First-principles data

Within r²SCAN, the ordered Ga0.5Al1.5O3 (101) surface [P-1] (terminated by GaAl over 2 O, from the bulk band edges) is found to have a conduction band minimum below the vacuum level of 3.56 eV.
A missing Cu atom (VCu) in MgCuAs [P4/nmm] was studied in r2SCAN with HSE06 band edges (remark: Its formation energy is below zero at every Fermi level, so either the crystal takes up this defect in bulk, or a competing phase that would limit it isn't listed), where its acceptor level (-/0) above Ev equals 0.01 eV and its acceptor level (-/0) below Ec equals 0.22 eV.
the Cr6C2N (10-11) surface [P-31m] (terminated by Cr over Cr and C) was studied in r²SCAN, where its out-of-plane displacement of outer chromium atoms (positive away from the slab centre) equals 0.02 angstrom.
H vacancy in C16H13ClO2S [P-1] (site 2i at 0.31 0.93 0.08, in equilibrium with the phases into which the crystal would decompose) was studied in r2SCAN+rVV10 with HSE06 band edges (remark: further charges may be stable), where its E_form (EF at midgap) equals 1.27 eV.
Ca vacancy in BaCaO2 [Pnma] was studied in HSE (remark: further charges may be stable), where its donor level (0/+) above Ev equals 0.03 eV, its donor level (0/+) below Ec equals 4.24 eV, its transition level (2-/0) above Ev equals 0.84 eV and its transition level (2-/0) below Ec equals 3.43 eV.
Within HSE, the F–Al complex (FC–AlSi) in 4H-carborundum (remark: shallow levels aren't counted) is found to have a highest stable charge state of 2 e and a lowest stable q of 0 e.
Within r2SCAN with HSE06 band edges, a S-for-F substitution (SF) in fluoroperovskite caesium calcium fluoride (remark: further charges may be stable) is found to have an E_ZPL (hole capture, initial charge -1) of 4.98 eV, a Franck–Condon shift for hole capture at charge -1 of 0.98 eV, a ⟨ħω⟩ (h⁺ capture, initial q = -1) of 40 meV, a lower limit on the Huang–Rhys factor for hole capture by a center of charge -1 of 24.3, a crossing-point barrier for nonradiative multiphonon hole capture by the center in charge state -1 of 4.07 eV and an emission peak energy for radiative hole capture in charge state -1 of 4.00 eV.
the BiCoSeO6 (10-10) surface [P-31c] (terminated by Co (out of CoSe) over half a plane of O, half a plane of O, Se (out of CoSe) and Bi2O4, from the bulk band edges) was studied in r2SCAN+U, where its ionisation energy equals 6.66 eV.
Within HSE, the B–As complex (BGa–AsGa) in zinc-blende gallium(III) arsenide [F-43m] is found to have an Eb (> 0 is attractive) for (As_Ga–B_Ga)^{••} from As_Ga^{••} + B_Ga^{×} of 0.00 eV, an Eb (> 0 is attractive) for (As_Ga–B_Ga)^{•} from As_Ga^{•} + B_Ga^{×} of 0.10 eV and an Eb (> 0 is attractive) for (As_Ga–B_Ga)^{×} from As_Ga^{×} + B_Ga^{×} of 0.19 eV.
Within HSE, the N–Be complex (NO–BeGa) in monoclinic gallia (remark: Be_Ga–N_O(+6) has rearranged away from the named sites; the host may rearrange around Be_Ga–N_O(+6); Be_Ga–N_O(+6) may not be converged) is found to have a magnetic moment (q = +6) of 0 μ_B.
the Sr3Pt4Si2 (001) surface [C2/m] (terminated by Pt over SrSi) was studied in r²SCAN, where its out-of-plane displacement of outer platinum atoms (positive away from the slab centre) equals -0.52 angstrom.
Within HSE, the Si–Ca complex (SiAl–CaLa) in rhombohedral lanthanum aluminum oxide is found to have an Eb (> 0 is attractive) for neutral defects of 5.23 eV.